DFT results

At the r2SCAN meta-GGA level, Cd on Si's site in α-quartz SiO2 (P3221) (net spin 0 μB at charge 0 and 1 μB at charge -1) (remark: it has rearranged away from the named sites; a lower electronic state was found; such energies were too low in their lab check) shows an Eem for electron capture at q = 0 (vertical, if radiative) of 0.31 eV, a vertical photoionisation energy for electron release from charge state -1 of 6.22 eV, a classical (Franck-Condon) emission energy for radiative hole capture at charge -1 of 0.39 eV and an E_opt (vertical), hole photoionization to the valence band from charge 0 of 6.30 eV.
According to DD-r²SCAN, a vacancy of Hf in monoclinic HfO2 (P21/c) (net spin 1 μB at charge +1 and 0 μB at charge 0) (remark: the same atoms are lower as another defect; such values missed their lab check) has an Eem for electron capture at q = +1 (vertical, if radiative) of 3.82 eV and a vertical photoionisation energy for electron release from charge state 0 of 6.52 eV.
According to HISS, niobium at an interstitial site in diamond cubic elemental silicon (Fd3̄m) (overall spin moment 3 μB when the defect charge is +2, 2 μB when it is +1) (remark: such values missed their lab check) has an Eem for electron capture at q = +2 (vertical, if radiative) of 0.89 eV, a vertical photoionisation energy for electron release from charge state +1 of 1.07 eV, a classical (Franck-Condon) emission energy for radiative hole capture at charge +1 of 0.35 eV and an E_opt (vertical), hole photoionization to the valence band from charge +2 of 0.53 eV.
According to HISS, Ga on Si's site in beta-Si3N4 (P63/m) (net spin 1 μB at charge 0 and 0 μB at charge -1) (remark: such values missed their lab check) has an Eem for electron capture at q = 0 (vertical, if radiative) of 4.51 eV, a vertical photoionisation energy for electron release from charge state -1 of 6.45 eV, a classical (Franck-Condon) emission energy for radiative hole capture at charge -1 of 0.17 eV and an E_opt (vertical), hole photoionization to the valence band from charge 0 of 2.11 eV.